Task: estimate the r²SCAN result for a (10-10)-oriented surface of Zr3RhCo2Ga3 (P-62m) (18.0 Å film).
Answer: DOS near E_F (about ±0.2 eV) 0.712 states/eV per atom

Task: estimate the HSE result for a (010)-oriented surface of K2HOBr (P2_1/m) (6.3 Å film).
Answer: height difference between the highest and lowest nuclei in the film 5.313 Å and shortest interatomic distance d_min 0.956 Å

Task: estimate the HSE result for Rb2Te5 (C2/m).
Answer: calculated smallest direct gap 1.337 eV

Q: What does optPBE-vdW give for a (001)-oriented surface of BaSn2O3 (Imma) (5.1 Å film)?
A: The electron affinity χ is 3.18 eV.

Task: estimate the GGA-PBEsol result for Ba2SnBiO6 (Fm-3m).
Answer: DOS near E_F (about ±0.4 eV) 0.103 states/eV per atom

Task: estimate the HSE result for Zn substituting for Al (4-fold site) in Ca2Al2O5 (Fmmm) (1 in 8) (remark: doubtful: it includes the strain energy of another functional's geometry).
Answer: substitution energy 6.48 eV

Task: estimate the HISS result for a slab cut parallel to the (110) plane of CaScAu4 (about 10 Å thick, with Ag for the outermost Au).
Answer: calculated E_g 0.00 eV

Task: estimate the GGA-PBEsol result for Sn substituting for Pb (site 1 of 2) in SrCaPb2Te4 (P2/m) (1 in 8).
Answer: substitution energy 0.30 eV

Task: estimate the HSE result for a neutral barium vacancy defect (VBa) in BaZnIn3 (I4mm) (25-atom cell, from the pure elements) (remark: doubtful: it includes the strain energy of another functional's geometry).
Answer: energy of formation 3.30 eV

Task: estimate the r²SCAN-L result for a neutral copper vacancy defect (VCu) (site 1 of 3) in Mg4IrCu3 (P4/mmm) (32-atom cell, from the pure elements) (remark: doubtful: it includes the strain energy of another functional's geometry).
Answer: energy of formation 0.37 eV

Task: estimate the HISS+SOC result for the (010) surface of GaAl2Sb3 (Cc) (6.5 Å film).
Answer: VBM depth below vacuum 5.40 eV

Q: What does GGA-PBEsol give for a (11-20)-oriented surface of HfZr2TiN4 (P-6m2) (6.2 Å film)?
A: The calculated E_g is 0.00 eV.

Task: estimate the LDA result for a neutral gallium antisite on the iodine site (GaI) (2-fold site) in gallium diiodide (GaI2) (C2/m) (24-atom cell) (remark: doubtful).
Answer: calculated largest energy gap near the Fermi level 0.466 eV

Q: What does GGA-PBEsol give for Ca8PN4 (F-43m)?
A: The formation energy per atom is -0.85 eV per atom.

Q: What does r²SCAN give for the (110) surface of Fr2Pd3Te4 (Fmmm) (6.0 Å film)?
A: The mean NN distance is 2.874 Å, the height difference between the highest and lowest nuclei in the film is 4.431 Å and the shortest interatomic distance d_min is 2.509 Å.

Task: estimate the r²SCAN result for a neutral O vacancy (4-fold site) in Li6PO5Br (F-43m) (52-atom cell) (remark: doubtful: a label or description may not fit the structure that was computed).
Answer: average outward relaxation of the first-neighbor shell around the defect -0.141 Å